DFT results

PBE0-D3(BJ)/SMD//B3LYP-D4 predicts that Si–O bond scission in Si(CH3)(OH)2-OSiH3, a molecular model of low-k organosilicate glass, via acidic hydrolysis with H3O⁺ in water (4 additional explicit H₂O, etchant at 1 mol L⁻¹, associative reaction path) (remark: this method missed its lab check; probably too high, as the hydronium must stay beside the bond) has a Gibbs energy of the reactant complex relative to the separated reactants (25 °C) of 15.7 kJ/mol, a Gibbs energy of the intermediate relative to the separated reactants (adduct, 25 °C) of 81.4 kJ/mol, a Gibbs energy of the second transition state relative to the separated reactants (Si-O breaks and H transfer, 25 °C) of 82.1 kJ/mol and a Gibbs energy of the product complex relative to the separated reactants (25 °C) of 36.9 kJ/mol.
ωB97X-D3(BJ) predicts that the transition state of the gas-phase silylation Cu(iPr-amd) + SiHCl3 → Cu(SiCl3) + HiPr-amd (singlet path; HiPr-amd: N,N'-diisopropylacetamidine, iPr-amd: N,N'-diisopropylacetamidinate) has a Cu-N distance (breaking bond) of 1.88 Å, a Cu-N Mayer bond order (breaking bond) of 0.73, a H-Si distance (breaking bond) of 1.64 Å, a H-Si Mayer bond order (breaking bond) of 0.79, a Cu-Si distance (forming bond) of 2.64 Å and a Cu-Si Mayer bond order (forming bond) of 0.16.
r2SCAN ΔSCF on HSE06 geometries predicts that an O atom (bonded to 4 Al at 1.75 to 2.23 Å; 2.5 Å from the defect's centre; 3.3 Å into the amorphous Al2O3 from the interface) at interstitial O (charge -2; 1.8 Å into the amorphous Al2O3 from the interface) in a stack of Al2O3 on InGaZnO4 (both amorphous) (remark: atoms' shifts narrowly missed their lab check; one small model of the interface; includes a wider rearrangement of the stack; atoms move off their sites) has a core-level O 1s binding-energy shift (relative to the same atom without the defect) of -0.36 eV.
HSE06 on r2SCAN geometries gives an In atom (bonded to 6 O at 2.10 to 2.34 Å) in amorphous In-Ga-Zn-O (In:Ga:Zn = 3:2:1) (no defects, quench #4) (remark: such values missed their lab check, which had only other elements; a learned potential made the glass) a quadrupole coupling C_Q of ¹¹⁵In of 191 MHz.
r2SCAN gives an O atom (bonded to 2 In, 1 Ga and 1 Zn; 3.93 Å from the defect) at interstitial H (charge -1; as a hydroxyl; nearest metals Zn at 2.6 Å, Ga at 2.7 Å, In at 2.7 Å, In at 2.7 Å and Zn at 3.1 Å) in amorphous In-Ga-Zn-O (In:Ga:Zn = 2:1:1) (remark: not checked against measurements; a learned potential made the glass; it may ionize in a larger cell; metals trap two of the electrons, and in HSE06 such forms are almost never as stable as charge +1; without the cell's charged background, about 0.2 eV higher per unit of positive charge; with the core hole its sign may differ) an initial-state O 1s binding-energy shift (relative to its element's mean in the defect-free film) of 0.47 eV and an initial-state O 1s binding-energy shift (relative to the same atom without the defect) of -0.16 eV.
r2SCAN gives a F–H defect pair (F_{O}–H_{i}) in ordered Hf0.5Zr0.5O2 (space group Pc, monoclinic) (at an O site coordinated by 1 Hf and 2 Zr (mean distance 2.11 Å), magnetic moment 1 μB in charge state +1 and 0 μB in charge state 0, metastable configuration in charge state 0) (remark: one charge is never the lowest (negative U); from an extrapolated curve; such barriers missed their lab check, and real ones can be far lower) a classical capture barrier from the configuration-coordinate curves (electron capture at charge +1) of 0.24 eV and a Marcus capture barrier (electron capture at charge +1) of 0.22 eV.
HISS predicts that an N vacancy near the interface of SiO2 on GaN(1-100) (0.5 Å into the GaN from interface 1, at a site bonded to 3 Ga + 1 Si, Fermi level at the VBM of GaN, against N2 molecules) (remark: one site in one model; includes a wider rearrangement of the stack; not checked against measurements) has a formation energy (charge +2) of -0.93 eV and a formation energy (charge +1) of 0.76 eV.
PBEsol on r2SCAN geometries gives vacancy-mediated migration of Ir in Ti2N (space group P4_2/mnm, tetragonal) (substitutional on the Ti site, paired with V_Ti) (remark: the same calculation in r2SCAN missed its lab check) an activation energy of diffusion at a fixed vacancy concentration of 1.83 eV.
optB88-vdW//rev-vdW-DF2 gives the reaction MoCp2Cl2* + Al(CH3)3* → MoCp2Cl* + Al(CH3)3Cl* on Mo(110) (remark: the same calculation in rev-vdW-DF2 missed its lab check; the barrier may be far too high, as the path may not begin at the reactant's lowest pose; only an estimate, as no saddle converged) an activation barrier from the separately adsorbed reactants of 0.51 eV.
r2SCAN gives vanadium (V, which isn't a vacancy) on In's site in InAl7N8 (space group Cm) (an ordered alloy) a Bader charge of the V atom (defect charge +2) of 2.03 e, a Bader charge of the V atom (defect charge +1) of 1.88 e and a Bader charge of the V atom (defect charge 0) of 1.66 e.
r2SCAN predicts that a Ga–O defect pair (Ga_{Si}–O_{i}) in 4H-SiC (ground-state configuration in each charge state) (remark: not checked against measurements) has a lowest principal value of the elastic dipole (positive if it expands the crystal) (charge +1, Fermi level at the valence band top) of 13.8 eV, a middle principal value of the elastic dipole (positive if it expands the crystal) (charge +1, Fermi level at the valence band top) of 15.7 eV and a highest principal value of the elastic dipole (positive if it expands the crystal) (charge +1, Fermi level at the valence band top) of 30.4 eV.
r2SCAN+rVV10 gives the Au(111)/wz-Ga0.67Sc0.33N(0001)/Au(111) heterostructure under short-circuit conditions (8 cation layers, ordered zigzag chains of the minority cation, mismatch taken up by straining the fcc Au, abrupt interfaces, no domain walls) (remark: not checked against measurements) an out-of-plane zero-field polarization of the structure in the film's middle (counted from the layered hexagonal structure) of 112.0 μC/cm², an electric displacement field in the film's middle of 110.3 μC/cm², an out-of-plane strain in the film's middle (relative to the bulk at the same in-plane lattice) of -0.3 % and a mean out-of-plane polar cation-anion offset in the bulk of 0.58 Å.
r2SCAN gives Mo interstitial in a-GeSe (total charge +3, E_F halfway between the band edges, sample mean over cells with the metal at each cell's lowest-energy site) (remark: not checked against measurements; a learned potential made the glass) a solution energy (against bulk Mo) of 1.22 eV and a solution energy (against a free Mo atom) of -4.39 eV.
optB88-vdW//rev-vdW-DF2 gives CH2NHC(a) → CHNHC(a) + H(a) on CoSi2(110)-Co/Si (remark: not checked against measurements) a reaction energy (each species adsorbed separately) of 0.13 eV.
r2SCAN predicts that Ir interstitial in a-Si4O5N2 (charge state q = +2, lowest-energy site per supercell, averaged over supercells) (remark: this method missed its lab check; a learned potential made the glass) has a distance from Ir to its nearest atom of 1.95 Å.
r2SCAN predicts that a hafnium–oxygen divacancy (V_{Hf}–V_{O}) in baddeleyite-type HfO2 (O sublattice position coordinated by 3 Hf atoms, mean separation 2.08 Å, total spin magnetization 0 μB (charge state 0), 1 μB (charge state -1), metastable state of the 0 defect) (remark: one charge is never the lowest (negative U); the carrier changes its orbital on the way; one vibration describes it poorly; from an extrapolated curve; such barriers missed their lab check, and real ones can be far lower) has a classical capture barrier from the configuration-coordinate curves (electron capture at charge 0) of 0.05 eV and a Marcus capture barrier (electron capture at charge 0) of 0.00 eV.
ωB97M-V//ωB97X-D3(BJ) predicts that the gas-phase reaction of Nb(N(CH3)2)5 with CH3 to form Nb(CH3NCH2)(N(CH3)2)4 and CH4 has a Eckart tunneling factor at the highest transition state (100 °C) of 3.6, a Eckart tunneling factor at the highest transition state (200 °C) of 2.2, a Eckart tunneling factor at the highest transition state (300 °C) of 1.7 and a Eckart tunneling factor at the highest transition state (400 °C) of 1.5.
HSE06 gives Na on Al's site in wurtzite AlN (space group P63mc) (charge +1, spin 3/2, about C3v symmetry, nucleus: Na with 4 N at 2.19 to 2.22 Å, part of the defect, 2.19 Å from the atom with the most spin) (remark: the isotropic part lacks core polarization) an isotropic ²³Na hyperfine coupling a of -20.2 MHz and an axial ²³Na hyperfine coupling b (A∥ = a + 2b) of -2.58 MHz.
r2SCAN with HSE06 band edges predicts that a substitutional Re impurity at the Mg site in ordered Mg0.5Zn0.5O (space group Pmc2_1, orthorhombic) (ordered alloy, under the most favorable growth conditions for the defect, Δμ_Re = 0 eV and Δμ_Mg = -3.48 eV relative to the elemental phases) (remark: the host itself is unstable; the chemical potentials are unsure; not checked against measurements) has a formation energy with Fermi level at valence band top (charge +2) of -2.18 eV, a formation energy with Fermi level at valence band top (charge +1) of 0.81 eV, a formation energy with Fermi level at valence band top (charge 0) of 3.93 eV and a formation energy with Fermi level at valence band top (charge -1) of 7.93 eV.
HSE06 gives Al2O3/In0.5Ga0.5As(110) interface with a nearby indium vacancy (2.6 Å into the In0.5Ga0.5As from interface 2, the lower (110) face of In0.5Ga0.5As against Al2O3, at a site bonded to 4 As, Fermi level at the VBM of In0.5Ga0.5As, against tetragonal In) (remark: one site in one model; the defect moves or rebonds away from this site; a hybrid's energy for a metal is a doubtful reference; not checked against measurements) a formation energy (charge +2) of 1.93 eV and a formation energy (charge +1) of 1.55 eV.
LC-ωPBE-D3(BJ)/SMD//B3LYP-D4 predicts that the H3O⁺-promoted hydrolysis of the Si–N bond of the Si3N4 model cluster Si(NH2)2(OH)-NHSiH3 in water (4 additional explicit H₂O, etchant at 1 mol L⁻¹, associative reaction path) (remark: this method missed its lab check; probably overstates the barrier, as another protonated group would leave first; ωB97M-V's Si-N barriers are far below those from measured etch rates) has a Gibbs energy barrier at 25 °C (largest rise from the reactants or any minimum reached first) of 59.5 kJ/mol and a log10 of the Eyring rate per bond in s⁻¹ (25 °C, 1 mol/L of etchant) of 2.4.
r2SCAN gives Pca2₁ ZrO2 with 3.12% Al on cation sites and 1.56% Cl on anion sites (fully relaxed (zero stress), one Zr31AlO63Cl SQS realization, single ferroelectric domain, Voigt axes 1 ∥ long lattice vector and 3 ∥ P counted from fluorite) (remark: not checked against measurements) a piezoelectric constant e33 of -1.68 C/m², a piezoelectric constant e31 of -2.36 C/m², a piezoelectric constant e32 of -2.08 C/m², a piezoelectric constant e15 of -0.40 C/m² and a piezoelectric constant e24 of 0.66 C/m².
HSE06 on r2SCAN geometries predicts that Te-doped InN (P63mc, 6.25% of N sites substituted, 2.0×10²¹ cm⁻³) (periodic neutral impurities, r2SCAN lattice of the undoped host, spin-orbit coupling neglected) (remark: this method missed its lab check) has a rise of the absorption edge (undoped host with as many electrons in rigid bands) of 2.386 eV, an optical effective mass (undoped host with as many electrons in rigid bands) of 0.522 m_e and a unscreened plasma energy (undoped host with as many electrons in rigid bands) of 2.30 eV.
rev-vdW-DF2 predicts that the band of the B-H stretch of BH3 bonded to Si (the lower in wavenumber of 2 such; one mode per cell) at the reacting site after the step B2H6(g) → BH3* + BH3(g) (at two neighbouring top atoms (bare Si and bare Si)) on otherwise H-covered Si(111) (1.2 nm² cell) (remark: not checked against measurements; the product may have lower forms) has an infrared intensity (per cell, field normal to the surface) of 13 km/mol.